Calculated properties

At the r²SCAN level, La₂Rh₆B in No. 225 shows an intensity reflection coefficient at 450 nm of 36 %, an intensity reflection coefficient at 550 nm of 51 %, an intensity reflection coefficient at 633 nm of 49 % and an intensity reflection coefficient at 650 nm of 51 %.
At the r²SCAN level, Sr₂Pt₄CuAl₃ in No. 115 shows an electric field gradient Vzz at Sr of 1.55 ×10²¹ V/m², a η of the EFG at Sr of 0.82, an absolute value of eQV_zz/h at the strontium nucleus of 11.4 MHz, a highest Sr NQR frequency of 1.79 MHz, an electric field gradient Vzz at Cu of 0.47 ×10²¹ V/m² and a η of the EFG at Cu of 0.00.